{"formula": "orthorhombic Cu2GeSe3", "sg": "Imm2", "case": "Sn dopant on a Se site (Sn_Se) (next to 2 Cu and 2 Ge), 1 in every 15 substituted", "xc": "HSE06", "density of states within about 0.4 eV of the Fermi level [states/eV per atom]": 0.075}
{"formula": "tetragonal Ag2GaBS4 (100)", "sg": "I-4", "case": "film 13.7 angstroms in thickness", "xc": "r2SCAN", "ionization energy [eV]": 5.91}
{"formula": "tetragonal FeWO4Cl", "sg": "P4/nmm", "case": "sheet, 1L", "xc": "TASK", "remark": "not the ground state", "ionization energy [eV]": 8.85}
{"formula": "WB", "sg": "C2/c", "case": "Cd substituting for W, 1 in 14", "xc": "GAM", "remark": "doubtful: it includes the strain energy of another functional's geometry", "substitution energy [eV]": 4.87}
{"formula": "rhombohedral Sr2SbBr (11-20)", "sg": "R-3m", "case": "film 7.1 angstroms in thickness", "xc": "HSE12", "theoretical smallest direct gap [eV]": 1.097}
{"formula": "monoclinic Y2ZrO5", "sg": "C2/c", "case": "neutral O vacancy defect (Vac_O) (site 3 of 3), relative to the pure elements, supercell of 32 atoms", "xc": "optPBE-vdW", "remark": "doubtful: it includes the strain energy of another functional's geometry", "formation energy [eV]": 7.09}
{"formula": "hexagonal LaPtAs", "sg": "P63/mmc", "case": "Al dopant on an As site (Al_As), 1 in every 12 substituted", "xc": "HSE06", "density of states within about 0.4 eV of the Fermi level [states/eV per atom]": 0.233}
{"formula": "hexagonal Hf2Si", "sg": "P-62m", "experiment": "Hf2Si (I4/mcm): formation enthalpy -190 kJ/mol, or -0.65 eV/atom (298 K)", "xc": "HSE06", "formation energy [eV per atom]": -0.73}
{"formula": "tetragonal Y4NbN5 (110)", "sg": "I4", "case": "film 10.6 angstroms in thickness", "xc": "LDA", "work function [eV]": 0.99}
{"formula": "rhombohedral LiLa2FeO6", "sg": "R-3", "case": "Ra dopant on a La site (Ra_La), 1 in every 8 substituted", "xc": "HISS", "remark": "not the ground state", "theoretical widest gap near the Fermi level [eV]": 2.432, "theoretical gap between filled and empty levels [eV]": 0.154, "net spin moment of the cell [μB]": 13, "largest spin moment on one atom [μB]": 2.816}
{"formula": "orthorhombic V2RhPt", "sg": "Cmmm", "case": "neutral vanadium on the Rh site, 32-site supercell", "xc": "r2SCAN", "mean outward shift of the defect site's first shell of neighbours [Å]": 0.025, "largest shift of a host atom [Å]": 0.059}
{"formula": "orthorhombic Ti3VO8", "sg": "C222", "xc": "r2SCAN", "largest spin moment on one atom [μB]": 0.917, "energy of mixing from TiO2 and VO2 in the I41/amd structure [meV/atom]": 18.48}
{"formula": "tetragonal AgIn3P2Se2", "sg": "P-4m2", "case": "Pb dopant on an In site (Pb_In) (next to 4 P), 1 in every 12 substituted", "xc": "PBEsol", "substitution energy [eV]": 1.37}
{"formula": "orthorhombic NbV2C", "sg": "Cmcm", "case": "Mo dopant on a vanadium site (Mo_V), 1 in every 12 substituted", "xc": "r2SCAN-L", "density of states within about 0.4 eV of the Fermi level [states/eV per atom]": 0.481}
{"formula": "triclinic La7LuSi8O28", "sg": "P1", "xc": "r2SCAN", "density [g/cm³]": 5.073, "mean distance to the nearest neighbour [Å]": 1.755, "lattice constant a [Å]": 6.874, "lattice constant b [Å]": 6.965, "lattice constant c [Å]": 12.46, "mean distance from Lu to its 7 nearest neighbours [Å]": 2.403}
{"formula": "monoclinic MgBi2O4 (010)", "sg": "C2/m", "case": "film 8.4 angstroms in thickness", "xc": "PBEsol", "ionization energy [eV]": 5.16}
{"formula": "ScGe2", "sg": "C2/c", "case": "neutral Ge vacancy (site 2 of 3), 48-atom cell, Ge-rich", "xc": "PBEsol", "formation energy [eV]": 1.47}
{"formula": "rhombohedral HfTa2NbC4", "sg": "R3m", "xc": "HSE06", "density of states within about 0.4 eV of the Fermi level [states/eV per atom]": 0.248}
{"formula": "Pb2SnS2Se", "sg": "P-3m1", "case": "(11-20) surface, 8.4 Å film", "xc": "HISS", "theoretical smallest direct gap [eV]": 1.936}
{"formula": "NdRhSi3", "sg": "I4mm", "xc": "r2SCAN", "density of states within about 0.4 eV of the Fermi level [states/eV per atom]": 0.557, "spin polarisation near the Fermi level [%]": 47.02, "largest spin moment on one atom [μB]": 2.804}
{"formula": "orthorhombic SrCaAuAl (010)", "sg": "Amm2", "case": "film 6.5 angstroms in thickness", "xc": "r2SCAN", "work function [eV]": 3.08}
{"formula": "orthorhombic La2TiRh4Si3", "sg": "C222", "case": "Pb dopant on a Si site (Pb_Si) (4-fold site), 1 in every 9 substituted", "xc": "SOGGA", "remark": "doubtful: it includes the strain energy of another functional's geometry", "substitution energy [eV]": 1.76}
{"formula": "TaW2SnS8", "sg": "Imm2", "case": "neutral F interstitial, 24-atom cell, from the pure elements", "xc": "SOGGA11", "remark": "doubtful: it includes the strain energy of another functional's geometry", "formation energy [eV]": -0.09}
{"formula": "tetragonal TiWPt2Si4", "sg": "P4/mmm", "case": "neutral W vacancy defect (Vac_W), 32-site supercell", "xc": "PBEsol", "density of states within about 0.4 eV of the Fermi level [states/eV per atom]": 0.500}
{"formula": "tetragonal Ca2YAg", "sg": "P4mm", "xc": "optB88-vdW", "density of states within about 0.2 eV of the Fermi level [states/eV per atom]": 1.099, "mean Fermi velocity [10⁵ m/s]": 2.505}
{"formula": "BeZnTe2", "sg": "P3m1", "case": "(11-20) surface, 8.2 Å film", "xc": "r2SCAN", "ionization energy [eV]": 5.65}
{"formula": "LaPd4Zn7Ga", "sg": "Cm", "case": "close pair", "xc": "r2SCAN", "lattice constant a [Å]": 10.33, "lattice constant b [Å]": 8.826, "lattice constant c [Å]": 10.35, "shortest distance between the two Ga atoms [Å]": 2.556}
{"formula": "cubic K2VBr6", "sg": "Fm-3m", "xc": "BEEF-vdW", "remark": "doubtful: it includes the strain energy of another functional's geometry", "formation energy [eV per atom]": -1.41}
{"formula": "tetragonal Na2HgSnSe4 (100)", "sg": "I-4", "case": "film 13.5 angstroms in thickness", "xc": "AM05", "electron affinity [eV]": 3.92}
{"formula": "orthorhombic Ta3Mo2Rh", "sg": "Cmmm", "xc": "r2SCAN", "formation energy [eV per atom]": -0.35}
{"formula": "tetragonal BSi2P", "sg": "I-42d", "case": "Al dopant on a B site (Al_B), 1 in every 10 substituted", "xc": "HSEsol", "theoretical widest gap near the Fermi level [eV]": 0.855, "theoretical gap between filled and empty levels [eV]": 0.855}
{"formula": "TiCoAl4", "sg": "Amm2", "case": "(010) surface, 5.9 Å film", "xc": "PBEsol", "work function [eV]": 4.29}